DFT results

We ran HSE06 hybrid DFT on C on N's site next to a vacancy of N in beta-Si3N4 (P63/m) (charge -1, spin 1/2, on the N site with 3 Si at a mean 1.73 Å and the N site with 3 Si at a mean 1.74 Å, about Cs symmetry, nucleus: N with 3 Si at 1.72 to 1.75 Å, 1.75 Å from the atom with the most spin, mean of 2 alike) and found that its ¹⁴N isotropic hyperfine coupling constant is 13.2 MHz, its ¹⁴N anisotropic hyperfine constant b (A∥ = a + 2b) is 1.88 MHz, its ¹⁴N quadrupole coupling constant e²qQ/h is -2.44 MHz, its asymmetry parameter η is 0.11, its site spin magnetisation (Voronoi-cell integration) is 0.037 electrons and its s-orbital spin population in the atom's PAW sphere is 0.004 electrons.